According to r2SCAN, D022 titanium trialuminide has a volume of 15.7 Å³/atom. At the PBE+D3 level, tetragonal lithium indium oxide (+1% (001) biaxial strain) shows an electron effective mass m* of 0.29 m_0.